When Ta4As5 (I4/m) is calculated with DFT (r2SCAN), the density is 10.82 g cm⁻³, the average nearest-neighbor distance is 2.583 angstrom, the unit-cell edge length a is 8.151 angstrom, the c lattice constant is 5.072 angstrom and the mean distance between the As site and its first-shell neighbors is 2.631 angstrom.
In the lab, Ni3N2 (phase not stated) shows a density of 7.52 g/cm³. When Ni3N2 (R-3c, rhombohedral) is calculated with DFT (r2SCAN), the density is 7.287 g cm⁻³, the average nearest-neighbor distance is 1.951 angstrom, the unit-cell edge length a is 5.009 angstrom, the c lattice constant is 12.84 angstrom and the average distance from the Ni site to its 4 nearest neighbors is 1.973 angstrom.
When PbSrAsBr (R3m, rhombohedral) is calculated with r2SCAN+rVV10, the density is 5.800 g cm⁻³, the average nearest-neighbor distance is 2.999 angstrom, the unit-cell edge length a is 4.342 angstrom, the c lattice constant is 23.66 angstrom and the average distance from the As site to its 6 nearest neighbors is 3.001 angstrom.
When VAu3 (Pm-3m) is calculated with DFT (r2SCAN), the density is 15.59 g cm⁻³, the average nearest-neighbor distance is 2.891 angstrom, the unit-cell edge length a is 4.089 angstrom and the average distance from the Au site to its 12 nearest neighbors is 2.891 angstrom.
We ran DFT (r2SCAN) on MnFe3Al2 (P-3m1, trigonal) and found that its density is 6.113 g cm⁻³, its average nearest-neighbor distance is 2.503 angstrom, its unit-cell edge length a is 4.141 angstrom, its c lattice constant is 10.12 angstrom and its average distance from the Fe site to its 8 nearest neighbors is 2.534 angstrom.
We ran DFT (r2SCAN) on Ta2Mo4C3 (Cm, monoclinic) and found that its density is 11.14 g cm⁻³, its average nearest-neighbor distance is 2.127 angstrom, its unit-cell edge length a is 10.84 angstrom, its b lattice parameter is 3.081 angstrom, its c lattice constant is 7.133 angstrom and its conventional unit cell angle β is 102.0 deg.
When O2BrF (Cc, monoclinic) is calculated with HSE06+D3, the density is 3.135 g cm⁻³, the average nearest-neighbor distance is 1.649 angstrom, the conventional unit cell angle β is 118.3 deg and the average distance from the Br site to its 2 nearest neighbors is 1.593 angstrom.
In the lab, CdTe (cubic, F-43m) shows a density of 5.85 g/cm³. When CdTe (R3m, rhombohedral) is calculated with hybrid DFT (HSE06), the density is 5.636 g cm⁻³, the average nearest-neighbor distance is 2.841 angstrom, the unit-cell edge length a is 4.638 angstrom, the c lattice constant is 34.16 angstrom and the average distance from the Cd site to its 4 nearest neighbors is 2.842 angstrom.